Computed values

Q: What does DFT (PBE) give for BaGaH5 (R32)?
A: The phonon frequency with the largest IR intensity is 717 cm⁻¹, the band strength A of the most intense infrared absorption is 4549 km/mol per formula unit, the total integrated infrared absorption intensity per unit volume is 148.62 km/mol per Å³, the IR intensity ratio I_max/ΣI is 34 % and the highest zone-centre vibrational wavenumber excluding the longitudinal-optical (LO) shift is 1672 cm⁻¹.

Task: estimate the optB86b-vdW result for MgPtI6 (P312).
Answer: E_form -0.47 eV/atom

Task: estimate the r2SCAN+rVV10 result for KCuSe (P6_3/mmc).
Answer: lowest optical phonon frequency at Γ 54 cm⁻¹ and highest Γ-point phonon frequency including LO–TO splitting 218 cm⁻¹

Task: estimate the r2SCAN meta-GGA result for Os2BeSi (Fm-3m).
Answer: current spin polarisation (positive for majority spin) 0.0 %, minimum plasma frequency over all directions 8.93 eV, largest principal value of the plasma frequency tensor 8.93 eV, ρ_0λ 5.4 10⁻¹⁶ Ω m², resistivity–mean free path product along the most favorable axis 5.4 10⁻¹⁶ Ω m² and resistivity–mean free path product along the least favorable axis 5.4 10⁻¹⁶ Ω m²